Formula & Symmetry & System & Theory & Remark & Result \\
\hline
amorphous InGaZnO4 cooled from the melt at 3 K/ps & - & random O atom, defect-free & r2SCAN with a full core hole & such values missed their lab check; a learned potential made the glass & centroid of the O K-edge absorption (over 528 to 548 eV, with 1 eV broadening, calibrated to ZnO's measured peak, mean over the 5 sites where it's bonded to 2 In, 1 Ga and 1 Zn) 538.37 eV; centroid of the O K-edge absorption (over 528 to 548 eV, with 1 eV broadening, calibrated to ZnO's measured peak, mean over the 3 sites where it's bonded to 2 In and 2 Zn) 538.33 eV; centroid of the O K-edge absorption (over 528 to 548 eV, with 1 eV broadening, calibrated to ZnO's measured peak, mean over the 3 sites where it's bonded to 3 In and 1 Zn) 538.22 eV; centroid of the O K-edge absorption (over 528 to 548 eV, with 1 eV broadening, calibrated to ZnO's measured peak, mean over the 7 sites where it's bonded to 1 In and 2 Ga) 538.67 eV; centroid of the O K-edge absorption (over 528 to 548 eV, with 1 eV broadening, calibrated to ZnO's measured peak, mean over the 8 sites where it's bonded to 1 In, 1 Ga and 1 Zn) 538.55 eV \\
dangling bond of Ge3≡Ge• type near the Ge(001)/Al2O3 interface & - & 0.7 Å into the Ge from interface 1, the upper (001) face of Ge against Al2O3, total charge 0, reaction: Ge-H → H in one of that atom's back bonds & RPBE + transition-state theory with a kT/h prefactor & one path at one site in one model; a route with other bond changes is lower; not checked against measurements & log10 of the zero-point-corrected forward rate per second (at 125 °C) 2.9; log10 of the zero-point-corrected forward rate per second (at 400 °C) 7.2; log10 of the zero-point-corrected reverse rate per second (at 125 °C) 6.8; log10 of the zero-point-corrected reverse rate per second (at 400 °C) 9.5 \\
β-Si3N4 & - & Si-site Ti adjacent to Si-site Mg, charge -1, spin 1/2, about C1 symmetry, nucleus: Si with 4 N at 1.73 to 1.74 Å, 3.33 Å from the atom with the most spin & HSE06 & - & net spin on the atom (in its Voronoi cell) 0.000 electrons; net d spin on the atom (in its PAW sphere) 0.001 electrons \\
Mn adatom on Ta(100) & - & - & PBEsol & the same calculation in r2SCAN+rVV10 missed its lab check on barriers; functionals disagree on its spin & hopping diffusion barrier in the easiest direction 1.238 eV \\
zircon-type HfSiO4 & - & Hf-site Ti adjacent to O-site N, charge 0, spin 1/2, about Cs symmetry, nucleus: O with 1 Si at 1.62 Å and 2 Hf at 2.11 to 2.26 Å, 2.84 Å from the atom with the most spin, mean of 2 alike & r2SCAN on HSE06 geometries & - & net spin on the atom (in its Voronoi cell) 0.014 electrons \\
gaseous Ru(acac)2(CO)2 & - & name: bis(acetylacetonato)dicarbonylruthenium & binary-encounter-Bethe (BEB) theory on G0W0 levels//ωB97X-D3(BJ) & not checked against measurements & total electron-impact ionization cross section at 8 eV 0.00266 Å²; total electron-impact ionization cross section at 10 eV 0.904 Å²; total electron-impact ionization cross section at 12 eV 2.65 Å²; total electron-impact ionization cross section at 15 eV 6.25 Å²; total electron-impact ionization cross section at 20 eV 15.3 Å²; total electron-impact ionization cross section at 30 eV 29.0 Å² \\
MgAl2O4 spinel & Fd-3m & Al-site Nb & DD-RSH-CAM & - & distance from the Nb atom to its nearest neighbour, O (charge +2) 1.96 Å; displacement of the Nb atom from the lattice site (charge +2) 0.00 Å; distance from the Nb atom to its nearest neighbour, O (charge +1) 2.00 Å; displacement of the Nb atom from the lattice site (charge +1) 0.00 Å; distance from the Nb atom to its nearest neighbour, O (charge 0) 2.08 Å; displacement of the Nb atom from the lattice site (charge 0) 0.00 Å \\
α-quartz SiO2 & P3_221 & H interstitial adjacent to Si-site P, spin state with total moment 1 μB for defect charge +1 and 0 μB for defect charge 0, metastable form of the defect at charge 0 & HSE06 & it has rearranged away from the named sites; one charge is never the lowest (negative U); one vibration describes it poorly; such values missed their lab check & Huang Rhys factor (charge +1, from the geometry of charge 0) 22; effective phonon energy (charge +1, along the +1/0 configuration coordinate) 76 meV; Huang Rhys factor (charge 0, from the geometry of charge +1) 24; effective phonon energy (charge 0, along the +1/0 configuration coordinate) 80 meV; emission width at 0 K (electron capture at charge +1) 0.64 eV; emission width at 0 K (hole capture at charge 0) 0.60 eV \\
perovskite SrZrO3 supercell of 8 formula units with 2 Zr replaced by Ga and 1 O removed & - & lowest-energy configuration found, zero stress, Amm2, pseudocubic axes a ≤ b ≤ c & r2SCAN+rVV10 & not checked against measurements; includes local shifts around the defects & mean polar displacement of Zr along a 0.008 Å; mean polar displacement of Zr along b 0.008 Å; mean polar displacement of Zr along c 0.000 Å \\
CoSi & P2_13 & N interstitial, ground-state configuration, N adjacent to 2 Si and 3 Co & r²SCAN & - & Bader charge of N -1.92 e; Bader volume of N 9.3 Å³ \\
Ba-doped SrTiO3 perovskite (4 Ba replacing Sr per 8 f.u.) & - & one quasi-random cell, (111) film at 0% biaxial strain, space group Cc, pseudocubic axes a ≤ b ≤ c & PBEsol on r2SCAN+rVV10 geometries & this method missed its lab check; for one orientation of the dopants & optical permittivity along a 6.13; optical permittivity along b 6.09; optical permittivity along c 6.09 \\
polar o-phase (Pca21) Hf0.5Zr0.5O2(001) with RuAl(110) top and bottom contacts shorted together & - & 8 cation planes thick, ordered alloy, CsCl-type RuAl strained to fit the film, abrupt single-domain model, polarization counted from cubic fluorite, with 1/2 O removed for each outermost cation at its top interface, at the top electrode & spin-polarized r2SCAN+rVV10 on geometries relaxed without spin & the same calculation in r2SCAN+rVV10 missed its lab check; includes any change in the interface's bonding & change in the electron barrier on polarization switching (pointing away from the electrode minus toward it) -0.21 eV \\
wurtzite GaN & P63mc & Mn on Ga's site next to interstitial Li, in its lowest form at each charge & DD-r2SCAN & the pair may not be bound; not checked against measurements & lowest principal value of the elastic dipole (positive if it expands the crystal) (charge +2, Fermi level at the valence band top) 0.6 eV; middle principal value of the elastic dipole (positive if it expands the crystal) (charge +2, Fermi level at the valence band top) 7.8 eV; highest principal value of the elastic dipole (positive if it expands the crystal) (charge +2, Fermi level at the valence band top) 12.9 eV \\
10-cation-layer free-standing (010) slab of C2/m θ-Al2O3 & - & reference cell for hkl: 11.8 × 2.9 × 5.6 Å, adsorbate loading per face: 3 H2O per 64 Å² & r2SCAN+rVV10 & not checked against measurements & mean cation Bader charge in cation layer 1 (counted from the surface, mean of both faces) 2.49 e; mean cation Bader charge in cation layer 2 (counted from the surface, mean of both faces) 2.51 e; mean cation Bader charge in cation layer 3 (counted from the surface, mean of both faces) 2.50 e; mean cation Bader charge in cation layer 4 (counted from the surface, mean of both faces) 2.50 e; mean cation Bader charge in cation layer 5 (counted from the surface, mean of both faces) 2.50 e \\
Al(CH3)3* + RuCl4* → Al(CH3)3Cl* + RuCl3* step on the (110) surface of RuAl with mixed Al/Ru termination & - & - & rev-vdW-DF2 & this method puts whole depositions too far uphill & reaction energy (each species adsorbed separately) 1.22 eV \\
4H-SiC & - & C-site Cr, polytype 4H, cubic-like (k) C position, uncharged defect, 2 unpaired e⁻, Cr displaced on relaxation to an interstitial-like position next to the vacated site & HSE06 (partly with r2SCAN force constants) + T-matrix & not checked against measurements; leaves out scattering by the defect's spin or reorientation; from a small supercell, whose images affect the defect strongly & lowest resonant phonon-scattering frequency (sharp or broad, from the scattering phase shifts) 5.2 THz \\
wurtzite AlN & P6_3mc & H interstitial adjacent to Al-site Y, q = -1, point group Cs & r²SCAN & - & mean distance from H to 2 Al neighbours (for the defect's H) 1.769 Å; net spin moment 0 μB \\
bare (110) face of W & - & one impact of a neutral 75 eV Ar atom, incident perpendicular to a 0 K slab, targeted 0.1 Å from the uppermost W atom, undeflected path passing 0.10 Å from a top W atom and 1.48 Å from one 2.1 Å below the top, depths positive below and negative above the uppermost host atom & r2SCAN molecular dynamics & one trajectory, not a mean & kinetic energy of the slab (at 673.2 fs) 7.94 eV \\
Si-I & - & O interstitial adjacent to a substitutional N atom, spin magnetic moments of 0 and 1 μB in charge states +1 and 0, respectively & r²SCAN & the carrier changes its orbital on the way; such barriers missed their lab check, and real ones can be far lower & classical capture barrier from the configuration-coordinate curves (hole capture at charge 0) 0.13 eV \\
Si-H cleavage by NH2O⁻(aq) in SiF3-H & - & microsolvated by 3 extra waters, 1 mol/L etchant, associative route & ωB97M-V/SMD//B3LYP-D4 & this method missed its lab check & electronic energy of the reactant complex relative to the separated reactants -9.7 kJ/mol; electronic energy of the first intermediate relative to the separated reactants (adduct) -136.6 kJ/mol; electronic energy of the second transition state relative to the separated reactants (Si-O forms) -116.0 kJ/mol; electronic energy of the second intermediate relative to the separated reactants (adduct) -124.5 kJ/mol; electronic energy of the third transition state relative to the separated reactants (H transfer) -115.9 kJ/mol; electronic energy of the third intermediate relative to the separated reactants (adduct) -145.6 kJ/mol \\
Ni interstitial in a-La2Si2O7 & - & charge q = -1, E_F − E_VBM = E_g/2, mean of the per-cell minimum-energy sites & r²SCAN & not checked against measurements; a learned potential made the glass & solution energy (against bulk Ni) 3.39 eV; solution energy (against a free Ni atom) -1.20 eV \\
cubic diamond (C) & - & substitutional Ni atom, charge +2, defect conc. 1E20 cm-3, w/o free-carrier scattering & r2SCAN + T-matrix and Boltzmann transport & this method missed its lab check on dopants that give free carriers & reduction of the lattice thermal conductivity at 300 K 74 %; added thermal resistivity at 300 K 1.2 m K/kW \\
Ru(0001)-(2×2) with 0.25 ML of O in hcp sites & - & surface Ru atom (bonded to 9 Ru, and to Cl of the adsorbate; 1.2 Å below the adsorbate-free surface's top heavy atom; one of 2 alike) beside intact adsorbed NbCl5, areal coverage of 0.99 per square nanometer & r2SCAN ΔSCF on r2SCAN+rVV10 geometries & its lab check passed, but had no case like this & core-level Ru 3d5/2 binding energy (from the Fermi level, calibrated to one measured line) 279.64 eV; core-level Ru 3d5/2 binding-energy shift (relative to the substrate's own line) -0.35 eV; initial-state part of the Ru 3d5/2 shift (relative to the substrate's own line) -0.31 eV; final-state (screening) part of the Ru 3d5/2 shift (relative to the substrate's own line) -0.04 eV \\
Pd2Si & P-62m & dissolved Ir, rich limits set by the pure elements or spontaneous vacancies, ignoring other compounds & RPBE on r2SCAN geometries & the same calculation in r2SCAN missed its lab check & equilibrium activation energy of diffusion by Pd vacancies, from its most stable site (Pd-rich) 2.67 eV; equilibrium activation energy of diffusion by Pd vacancies, from its most stable site (Si-rich) 1.68 eV \\
WC & P-6m2 & randomly placed Ta atoms on W sites, 11.8 per 100 lattice sites, or 24% of the W sites & PBEsol & - & root-mean-square displacement of the atoms from their lattice sites 0.03 Å; largest principal strain against the perfect crystal at equal volume (in any cell, uncertain by up to 2 points) 0.3 % \\
gaseous HfCp(OMe)3 & - & name: (cyclopentadienyl)trimethoxohafnium & G0W0@ωB97X-D3(BJ)//ωB97X-D3(BJ) & not checked against measurements & binding energy of occupied level 13 (counted from the highest, with levels of like energy grouped) 21.5 eV; binding energy of occupied level 14 (counted from the highest, with levels of like energy grouped) 22.7 eV; binding energy of occupied level 15 (counted from the highest, with levels of like energy grouped) 27.1 eV; binding energy of occupied level 16 (counted from the highest, with levels of like energy grouped) 29.6 eV \\
polar Pca2_1 ZrO2(001) slab between the (110) faces of two molybdenum electrodes shorted together & - & 8 cation planes thick, bcc Mo strained to fit the film, abrupt single-domain model, polarization counted from cubic fluorite, with 1/2 O added and 1/2 H added for each outermost cation at its top interface, polarized toward the top interface, at the interface that the polarization points toward & r2SCAN+rVV10 & not checked against measurements & greatest height of the film's O beyond its outermost cations 1.36 Å \\
aqueous oxidation of the Si-H bond of Si-H at a corner of a ten-atom cage cut from silicon and capped with H, as on a (111) face (a cluster model of silicon) by H2O2 with HCl & - & extra explicit H2O: 3, etchant: 1 M and preassociated, oxidation: single-step & ωB97M-V/SMD//B3LYP-D4 & this method missed its lab check; the change with temperature is unreliable; B3LYP-D4 and ωB97M-V disagree, so the saddle may be misplaced; probably too high, as this functional overestimates saddles with a long O-O bond & Gibbs energy barrier at 80 °C (largest rise from the reactants or any minimum reached first) 149.4 kJ/mol; log10 of the Eyring rate per bond in s⁻¹ (80 °C, 1 mol/L of preassociated etchant) -9.2 \\
bare Al(111) & - & band of the symmetric C-H stretch of CH3 bonded to N (2 modes per cell) at the reacting site after the step SiMe3* → SiMe2* + Me* (earlier: SiMe3(NMe2) dissociates at its bond to NMe2), 1.1 nm² cell & rev-vdW-DF2 & the product may have lower forms & mean length of the stretching bonds 1.106 Å \\
AlH(CH3)2 adsorbate on the IrAl(110) slab with mixed Al–Ir termination and a pre-existing adlayer of 2.9 PF3 units per nm² & - & lateral cell area: 1.02 nm² & rev-vdW-DF2 & this method missed its lab check on clean surfaces; a bond is so stretched that an adsorbate may be little more than its pieces & adsorption energy (negative if bound) -2.65 eV \\
ordered AlSb0.5As0.5 & P-4m2 & H interstitial, chemically ordered alloy, elemental reservoirs (Δμ_i = 0 for all species) & rev-vdW-DF2 with HSE06 band edges & a lower state may be missing; not checked against measurements & formation energy with Fermi level in mid gap 0.99 eV; most stable charge with Fermi level in mid gap -1 e \\
bond-breaking step MoCl5* → MoCl4* + Cl* on silicon-precovered molybdenum (321), 5.4 Si nm⁻² & - & lateral cell area: 1.11 nm² & harmonic transition-state theory on r2SCAN+rVV10//rev-vdW-DF2 & the same calculation in rev-vdW-DF2 missed its lab check on clean surfaces' barriers; may be too fast, as any rise to the separated fragments isn't counted & log10 of the reaction probability per collision from the gas (300 °C) 0.0 \\